DFT results

Task: estimate the HSE06 ΔSCF on r2SCAN+rVV10 geometries result for a surface O atom (bonded to 3 In, and to C of the adsorbate; 0.2 Å above the adsorbate-free surface's top heavy atom) beside intact adsorbed hexafluoroacetylacetone (enol) on bixbyite In2O3 exposing an adsorbate-free (111) plane (at a coverage of 0.56/nm²) (remark: its lab check passed, but had no case like this).
Answer: O 1s core-level binding energy (CLBE, from the surface's pre-adsorption vacuum level, aligned to one measured peak) 536.51 eV and O 1s binding energy shift relative to the substrate peak 1.61 eV

Task: estimate the PBEsol ΔSCF on r2SCAN+rVV10 geometries result for a surface O atom (bonded to H and Hf, and to Hf of the adsorbate; accepting an H bond from O, donating an H bond to O; 2.3 Å below the adsorbate-free surface's top heavy atom) beside the adsorbed product of the step O-H* + O-Hf(C5H5)(NMe2)2* → (O)2Hf(C5H5)(NMe2)* + HNMe2 (earlier: HfCp(NMe2)3 binds at O-H and loses NMe2 as HNMe2) on amorphous HfO2 with 6.7 OH per nm² (coverage 0.84 per nm²) (remark: its lab check passed, but had no case like this; one small patch, and a learned potential made the glass; the product may have lower forms).
Answer: O 1s core-level binding energy (CLBE, from the surface's pre-adsorption vacuum level, aligned to one measured peak) 536.01 eV and O 1s binding energy shift relative to the substrate peak 1.50 eV

Task: estimate the r2SCAN ΔSCF on r2SCAN+rVV10 geometries result for a surface O atom (bonded to 3 Zr, and to Si of the adsorbate; 1.0 Å below the adsorbate-free surface's top heavy atom) beside intact adsorbed trisilylamine on surface-hydroxylated m-ZrO2(-111) (4.5 OH_br/nm²) (at a coverage of 0.75/nm²) (remark: its lab check passed, but had no case like this).
Answer: O 1s core-level binding energy (CLBE, from the surface's pre-adsorption vacuum level, aligned to one measured peak) 534.95 eV, O 1s binding energy shift relative to the substrate peak 0.29 eV, initial-state contribution to the O 1s core-level shift relative to the substrate peak 0.06 eV and screening component of the substrate-referenced oxygen 1s binding-energy shift 0.23 eV

Task: estimate the r2SCAN ΔSCF on r2SCAN+rVV10 geometries result for a surface O atom (bonded to 2 Si, and to Sr of the adsorbate; 1.8 Å below the adsorbate-free surface's top heavy atom) beside reacted Sr(C5Me5)2 (split into C10H15Sr (on O) and C10H16 (with H from the slab, with no bond to the surface)) on hydroxylated α-cristobalite SiO2(101) (single silanols, 4.9 OH/nm²) (at a coverage of 0.61/nm²) (remark: its lab check passed, but had no case like this; other products may be lower).
Answer: O 1s core-level binding energy (CLBE, from the surface's pre-adsorption vacuum level, aligned to one measured peak) 538.43 eV, O 1s binding energy shift relative to the substrate peak 0.45 eV, initial-state contribution to the O 1s core-level shift relative to the substrate peak 0.59 eV and screening component of the substrate-referenced oxygen 1s binding-energy shift -0.14 eV

Q: What does r2SCAN ΔSCF on r2SCAN+rVV10 geometries give for a surface O atom (bonded to H and 2 Al, and to V of the adsorbate; donating 2 H bonds to O; level with the adsorbate-free surface's top heavy atom; one of 2 alike) beside the adsorbed product of the step O-H* + VOCl3 → O-VOCl2* + HCl on hydroxylated α-Al2O3(0001) surface with 15.3 bridging OH groups per nm² (at a coverage of 0.73/nm²) (remark: its lab check passed, but had no case like this; the product may have lower forms)?
A: The O 1s core-level binding energy (CLBE, from the surface's pre-adsorption vacuum level, aligned to one measured peak) is 535.71 eV, the O 1s binding energy shift relative to the substrate peak is 1.47 eV, the initial-state contribution to the O 1s core-level shift relative to the substrate peak is 0.99 eV and the screening component of the substrate-referenced oxygen 1s binding-energy shift is 0.48 eV.

Task: estimate the r2SCAN ΔSCF on r2SCAN+rVV10 geometries result for an O atom (in CO; bonded to C) of reacted Co(CO)3(NO) (split into C2CoNO3 (on Ir) and CO (on Ir)) on bare Ir(111) (coverage 0.98 per nm²) (remark: its lab check passed, but had no case like this; other products may be lower).
Answer: O 1s core-level binding energy (CLBE, Fermi-level reference, aligned to one measured peak) 532.09 eV

Q: What does r2SCAN ΔSCF on r2SCAN+rVV10 geometries give for a surface O atom (bonded to H and Zn; accepting an H bond from O; 0.6 Å above the adsorbate-free surface's top heavy atom) beside the adsorbed product of the step O-H* + ZrCp(NMe2)3 → O-Zr(C5H5)(NMe2)2* + HNMe2 on ZnO(0001) (wurtzite, hydroxylated, 5.6 bridging OH/nm²) (at a coverage of 0.92/nm²) (remark: its lab check passed, but had no case like this; the slab has an unscreened polarization field; the slab's own field lowers the top's lines by roughly 0.2 eV against the substrate's; the product may have lower forms)?
A: The O 1s core-level binding energy (CLBE, from the surface's pre-adsorption vacuum level, aligned to one measured peak) is 533.76 eV, the O 1s binding energy shift relative to the substrate peak is 0.49 eV and the initial-state contribution to the O 1s core-level shift relative to the substrate peak is -0.61 eV.

Task: estimate the RPBE ΔSCF on r2SCAN+rVV10 geometries result for an O atom (bonded to Ru, and to Ta of the surface; one of 4 alike) of intact adsorbed RuO4 on bare, distorted (100) surface of cubic TaN (at a coverage of 0.65/nm²) (remark: its lab check passed, but had no case like this; the thin slab distorts; the surface is metastable, as it has a lower form; partly dissociated, with a bond stretched by over 18%; may be in another magnetic state; the slab is probably too thin, so it may be 0.4 eV off; a bond of the surface opens).
Answer: O 1s core-level binding energy (CLBE, Fermi-level reference, aligned to one measured peak) 530.14 eV